First-principles data

Task: estimate the vdW-DF-C09 result for AuPd in No. 74 (remark: doubtful: it includes the strain energy of another functional's geometry).
Answer: energy relative to the R-3m order -6.492 meV/atom

Q: What does TPSSh give for SnGeSe2 in Fd-3m (remark: doubtful: it includes the strain energy of another functional's geometry)?
A: The energy relative to the R-3m order is 0.139 meV/atom.